First-principles data

We ran spin-polarised G0W0@HSE06 on manganosite (MnO) (start: HSE06) and found that its onset of empty d states above EC in HSE06-based G0W0 is 2.02 eV.
We ran spin-polarised G0W0@HSE06 on ZnFe(CO3)2 in R-3 (start: HSE06) and found that its onset of empty d states above EC in HSE06-based G0W0 is 0.29 eV.